First-principles data

| Crystal | Space group | Method | Result |
|---|---|---|---|
| Al1 Ga9 In2 | P4/mmm, tetragonal | DFT (r2SCAN) | In 5s PDOS per atom integrated over occupied states 1.2; occupied In 5s band center relative to the Fermi level -4.58 eV; In 5p PDOS per atom integrated over occupied states 1.6; occupied In 5p band center relative to the Fermi level -3.74 eV; Ga 4s PDOS per atom integrated over occupied states 1.2; occupied Ga 4s band center relative to the Fermi level -5.54 eV |
| Sm2Te4O11 | C2/c | DFT (r2SCAN) | O 2p PDOS per atom integrated over occupied states 5.0; occupied O 2p band center relative to the valence band maximum -2.53 eV |
| C₁₄H₁₈N₂OS | P1̄, triclinic | r2SCAN+rVV10 | C 2p PDOS per atom integrated over occupied states 2.8; occupied C 2p band center relative to the valence band maximum -4.86 eV; H 1s PDOS per atom integrated over occupied states 0.7; occupied H 1s band center relative to the valence band maximum -5.44 eV; O 2p PDOS per atom integrated over occupied states 4.6; occupied O 2p band center relative to the valence band maximum -3.80 eV |
| C₈H₁₈Cu₃N₁₂O₆S₂ | P1̄, triclinic | r2SCAN+rVV10 | N 2p PDOS per atom integrated over occupied states 3.2; occupied N 2p band center relative to the valence band maximum -5.28 eV; H 1s PDOS per atom integrated over occupied states 0.6; occupied H 1s band center relative to the valence band maximum -5.53 eV; S 3p PDOS per atom integrated over occupied states 2.7; occupied S 3p band center relative to the valence band maximum -4.90 eV |
| BaIn2P2 | P63/mmc | r2SCAN+rVV10 | Ba 5p PDOS per atom integrated over occupied states 6.0; occupied Ba 5p band center relative to the valence band maximum -13.89 eV; In 5s PDOS per atom integrated over occupied states 1.1; occupied In 5s band center relative to the valence band maximum -6.22 eV; In 5p PDOS per atom integrated over occupied states 1.8; P 3p PDOS per atom integrated over occupied states 4.2 |
| La6Ni3Ag | P21/m | DFT (r2SCAN) | Ag 4d PDOS per atom integrated over occupied states 9.7; occupied Ag 4d band center relative to the Fermi level -5.29 eV |
| Ba2 In2 O5 | I4̄2m, tetragonal | DFT (r2SCAN) | Ba 5p PDOS per atom integrated over occupied states 5.8; occupied Ba 5p band center relative to the valence band maximum -10.65 eV; In 5s PDOS per atom integrated over occupied states 0.6; occupied In 5s band center relative to the valence band maximum -4.56 eV; In 5p PDOS per atom integrated over occupied states 0.8; occupied In 5p band center relative to the valence band maximum -2.47 eV |
| Li3 Mn3 O8 Ti1 | P1̄, triclinic | r2SCAN+U | Mn 3d PDOS per atom integrated over occupied states 4.9; occupied Mn 3d band center relative to the valence band maximum -3.79 eV; Ti 3d PDOS per atom integrated over occupied states 1.9; occupied Ti 3d band center relative to the valence band maximum -4.15 eV; O 2p PDOS per atom integrated over occupied states 5.1; occupied O 2p band center relative to the valence band maximum -3.40 eV |